Simulation summary

According to RPBE//r²SCAN+rVV10, the reaction HfBr2* + F* + SiBr4(g) → HfBr3* + SiFBr3(g) at a top Hf atom (originally bonded to 6 F; already out on the surface, 6.3 Å from its lattice site) on fluorinated (-111) surface of monoclinic HfO2 with 18.3 F atoms per nm² (surface: rebuilt, cell area: 1.31 nm²) (remark: not checked against measurements; the surface has many rebuilt forms, and lower ones may exist; the surface is metastable, as it has a lower form) has a reaction energy of the ligand's uptake of -0.08 eV.
At the rev-vdW-DF2//r²SCAN+rVV10 level, the reaction Pd(Me2amd)* + Cl* + H(Me2amd)(g) → Pd(Me2amd)2* + HCl(g) (Me2amd = N,N'-dimethylacetamidinate) at a top Pd atom (originally bonded to 4 Cl) on (110)-oriented α-PdCl2 (A = 1.55 nm² per surface cell) (remark: not checked against measurements) shows a reaction energy of the ligand's uptake of 0.14 eV.
At the RPBE//r²SCAN+rVV10 level, the reaction HfI* + F* + SiI4(g) → HfI2* + SiFI3(g) at a top Hf atom (originally bonded to 6 F) on HfOF2 in amorphous form (A = 1.39 nm² per surface cell) (remark: not checked against measurements; a state may be metastable; one site of one small amorphous model) shows a reaction energy of the ligand's uptake of 0.60 eV.
According to r²SCAN+rVV10, the reaction Cu(PMe3)* + PMe3(g) → Cu(PMe3)2* at a top Cu atom (originally bonded to 3 I) on CuI(110) surface (A = 1.52 nm² per surface cell) (remark: not checked against measurements; includes a rearrangement of the surface) has a reaction energy of the ligand's uptake of -1.14 eV.
At the r²SCAN+rVV10 level, the reaction Si* + F* + CH3COOH(g) → Si(CH3COO)* + HF(g) at a top Si atom (originally bonded to 3 N and 1 F) on β-Si3N4(0001) surface terminated with 6.0 F and 6.0 NH per nm² (A = 1.50 nm² per surface cell) (remark: not checked against measurements) shows a reaction energy of the ligand's uptake of 0.54 eV.
At the HSE06-D3(BJ)//r²SCAN+rVV10 level, the reaction Cu* + TMEDA(g) → Cu(TMEDA)* (TMEDA = tetramethylethylenediamine) at a top Cu atom (originally bonded to 3 Cl) on CuCl(110) (1.60 nm² cell) (remark: not checked against measurements; the whole slab distorted, so it may not be the real surface) shows a reaction energy of the ligand's uptake of -1.09 eV.
At the RPBE//r²SCAN+rVV10 level, the reaction Ag(py)* + pyridine(g) → Ag(py)2* (py = pyridine) at a top Ag atom (originally bonded to 4 Cl) on AgCl(100) surface (A = 1.81 nm² per surface cell) (remark: not checked against measurements; a state may be metastable; the whole slab distorted, so it may not be the real surface) shows a reaction energy of the ligand's uptake of -0.03 eV.
According to ωB97M-V//r²SCAN+rVV10, the reaction Ti(acnac)* + Hacnac(g) → Ti(acnac)2* + H* (on O) (acnac = 4-iminopent-2-en-2-olate) at a top Ti atom (originally bonded to 5 O) on bare r-TiO2(110) (r = rutile) (A = 1.15 nm² per surface cell) (remark: not checked against measurements; a state may be metastable; crowded by its periodic images; sensitive to the slab's thickness) has a reaction energy of the ligand's uptake of -0.50 eV.
At the r²SCAN+rVV10 level, the reaction Co* + Cl* + Hhfac(g) → Co(hfac)* + HCl(g) at the added Co atom (originally bonded to 4 Cl) on CoCl2(10-14) carrying one additional CoCl2 formula unit (A = 1.49 nm² per surface cell) (remark: not checked against measurements) shows a reaction energy of the ligand's uptake of -0.72 eV.
At the r²SCAN+rVV10 level, the reaction Fe(acac)* + F* + Sn(acac)2(g) → Fe(acac)2* + SnF(acac)(g) at a top Fe atom (originally bonded to 5 F) on (01-12) FeF3 at the fivefold site (A = 1.33 nm² per surface cell) (remark: not checked against measurements; a state may be metastable; crowded by its periodic images) shows a reaction energy of the ligand's uptake of 0.08 eV.
At the RPBE//r²SCAN+rVV10 level, the reaction Mn* + Cl* + CF3COOH(g) → Mn(CF3COO)* + HCl(g) at a top Mn atom (originally bonded to 5 Cl) on MnCl2(10-14) surface (A = 1.58 nm² per surface cell) (remark: not checked against measurements) shows a reaction energy of the ligand's uptake of 0.73 eV.
At the RPBE//r²SCAN+rVV10 level, the reaction Ni* + Cl* + CH3OH(g) → Ni(OCH3)* + HCl(g) at the added Ni atom (originally bonded to 4 Cl) on NiCl2(10-14) with one added NiCl2 unit (1.44 nm² cell) (remark: not checked against measurements; its electronic state is in doubt) shows a reaction energy of the ligand's uptake of 0.53 eV.
At the rev-vdW-DF2//r²SCAN+rVV10 level, the reaction Ga* + F* + SiH4(g) → GaH* + SiH3F(g) at a top Ga atom (originally bonded to 3 N and 3 F) on GaN(0001) with 3 F per 4 outermost Ga atoms (A = 1.40 nm² per surface cell) (remark: not checked against measurements; the polar slab has an unscreened field) shows a reaction energy of the ligand's uptake of -0.26 eV.
At the HSE06-D3(BJ)//r²SCAN+rVV10 level, the reaction MgCl2* + N2H4(g) → MgCl2(N2H4)* at a top Mg atom (originally bonded to 5 O) on bare MgO(100) (1.41 nm² cell) (remark: not checked against measurements; a state may be metastable) shows a reaction energy of the ligand's uptake of -1.02 eV.
According to r²SCAN+rVV10, the reaction Ga(tfac)* + Htfac(g) → Ga(tfac)2* + H* (on O) (tfac = trifluoroacetylacetonate) at a top Ga atom (originally bonded to 3 O) on clean β-Ga2O3(010) (A = 1.37 nm² per surface cell) (remark: not checked against measurements; a state may be metastable; crowded by its periodic images; the surface is metastable, as it has a lower form) has a reaction energy of the ligand's uptake of -2.51 eV.
At the RPBE//r²SCAN+rVV10 level, the reaction Pb* + F* + H(Me2amd)(g) → Pb(Me2amd)* + HF(g) (Me2amd = N,N'-dimethylacetamidinate) at a top Pb atom (originally bonded to 7 F) on β-PbF2(111) (1.35 nm² cell) (remark: not checked against measurements; may include a rearrangement of the surface) shows a reaction energy of the ligand's uptake of 2.46 eV.
At the HSE06-D3(BJ)//r²SCAN+rVV10 level, the reaction Sc* + CH3COOH(g) → Sc(CH3COO)* + H* (on O) at a top Sc atom (originally bonded to 5 O) on clean Sc2O3(111) slab with the bixbyite structure (A = 1.67 nm² per surface cell) (remark: not checked against measurements; a state may be metastable) shows a reaction energy of the ligand's uptake of -2.42 eV.
At the ωB97M-V//r²SCAN+rVV10 level, the reaction Cr(HCOO)* + HCOOH(g) → Cr(HCOO)2* + H* (on O) at a top Cr atom (originally bonded to 5 O) on Cr2O3 (01-12) surface, no adsorbates (A = 1.32 nm² per surface cell) (remark: not checked against measurements; a state may be metastable) shows a reaction energy of the ligand's uptake of -1.80 eV.
At the HSE06-D3(BJ)//r²SCAN+rVV10 level, the reaction Al* + F* + H2(g) → AlH* + HF(g) at a top Al atom (originally bonded to 6 F) on six-coordinate site of α-AlF3(01-12) (A = 1.92 nm² per surface cell) (remark: not checked against measurements) shows a reaction energy of the ligand's uptake of 1.76 eV.
According to RPBE//r²SCAN+rVV10, the reaction FeCl2* + PMe3(g) → FeCl2(PMe3)* at the added Fe atom (originally bonded to 4 Fe) on adatom-bearing Fe(110) (A = 1.44 nm² per surface cell) (remark: not checked against measurements; a ligand lies nearer to the terrace than to the adatom; a state may be metastable) has a reaction energy of the ligand's uptake of -0.88 eV.
At the HSE06-D3(BJ)//r²SCAN+rVV10 level, the reaction Ga* + F* + HCOOH(g) → Ga(HCOO)* + HF(g) at a top Ga atom (originally bonded to 5 F) on GaF3 in amorphous form (A = 1.39 nm² per surface cell) (remark: not checked against measurements; one site of one small amorphous model) shows a reaction energy of the ligand's uptake of -0.40 eV.
According to r²SCAN+rVV10, the reaction Zr(CH3CN)* + CH3CN(g) → Zr(CH3CN)2* at a top Zr atom (originally bonded to 6 F) on β-phase ZrF4(100) (A = 1.54 nm² per surface cell) (remark: not checked against measurements) has a reaction energy of the ligand's uptake of -1.02 eV.
At the HSE06-D3(BJ)//r²SCAN+rVV10 level, the reaction Al(SCH3)* + F* + CH3SH(g) → Al(SCH3)2* + HF(g) at a top Al atom (originally bonded to 3 O and 3 F) on fluorinated α-Al2O3(0001), with 15.3 F per nm² (1.37 nm² cell) (remark: not checked against measurements; a state may be metastable) shows a reaction energy of the ligand's uptake of 1.66 eV.
At the r²SCAN+rVV10 level, the reaction Y(HCOO)* + F* + HCOOH(g) → Y(HCOO)2* + HF(g) at a top Y atom (originally bonded to 3 O and 3 F) on fluorine-terminated bixbyite-type Y2O3(111) with a F surface density of 3.1 nm⁻² (A = 1.94 nm² per surface cell) (remark: not checked against measurements; a state may be metastable) shows a reaction energy of the ligand's uptake of 0.16 eV.